Calculated properties

## monoclinic NaCo2S4 (sodium cobalt sulfide) (space group Pm)
r2SCAN meta-GGA results
bulk elastic modulus: 53 GPa

## monoclinic VLiSi2O6 (space group C2/c)
PBEsol+U+V (each end's U and V by linear response) results
PBEsol+U+V average voltage for complete lithium deintercalation: 3.93 V

## orthorhombic Sr3CaS4 (strontium calcium sulfide) (space group Cmmm)
AFQMC on cohesion (against r2SCAN) results
change in cohesive energy on going from DFT to auxiliary-field QMC: -0.03 eV/atom

## monoclinic CaV3O5 (calcium vanadium oxide) (space group P21/m)
r2SCAN+U results
ΔHf: -2.64 eV/atom

## orthorhombic Ti3GaC (titanium gallium carbide) (space group Cmcm)
r2SCAN meta-GGA results
ΔHf: -0.76 eV/atom

## orthorhombic Si2BP (space group P2221)
AFQMC on cohesion (against r2SCAN+rVV10) results
change in cohesive energy on going from DFT to auxiliary-field QMC: -0.15 eV/atom

## tetragonal Ga2SiS (space group I-42d)
r2SCAN meta-GGA results
bulk elastic modulus: 69 GPa

## orthorhombic Ni2O5P (space group Pnma)
r2SCAN meta-GGA results
V/N: 10.2 Å³/atom

## tetragonal Sc2Au2Sn intermetallic (space group P4/mbm), (100) facet
r2SCAN meta-GGA results
surface energy per unit area: 1.19 J/m2

## Ba4FeNbO8 (space group P21/c)
r2SCAN+U results
D_calc: 5.81 g/cm^3
formation energy with respect to competing phases: -17 meV/atom

## cubic InV4Te8 (indium vanadium telluride) (space group F-43m)
r2SCAN+rVV10 results
D_calc: 6.26 g/cm^3
formation energy with respect to competing phases: 30 meV/atom
cohesive energy of the solid: 3.78 eV/atom
density of states at the Fermi level: 0.07 per eV per atom

## tetragonal BeZnGe2N4 (space group I-42m)
r2SCAN meta-GGA results
ΔHf: -0.52 eV/atom

## tetragonal Sr2RuNbO6 (strontium ruthenium niobium oxide) (space group I4/m), u: 3.0, j: 0.1, double counting: following, bands: pbesol, kelvin: 600
PBEsol+DMFT at 600 K with U = 3 eV and J = 0.1 eV, paramagnetic results
PM-state E_gap (DMFT): 0.0 eV
ratio of the DMFT effective mass to the band mass: 2.15
Sommerfeld constant per formula unit calculated within DMFT: 34.8 mJ/(mol K²)
largest long-lived local moment along one axis in paramagnetic DMFT: 0.66 μB
largest equal-time local moment ⟨m_z²⟩^(1/2) from dynamical mean-field theory (DMFT): 1.34 μB

## tetragonal Fe5Al4Si (iron aluminum silicide) (space group P4/mmm), (110) facet
r2SCAN meta-GGA results
workfunction: 4.56 eV

## triclinic Na13Pb2 intermetallic (space group P-1), (012) facet
r2SCAN meta-GGA results
surface energy per unit area: 0.27 J/m2

## half-Heusler SnPdZr
r2SCAN meta-GGA results
ΔHf: -0.86 eV/atom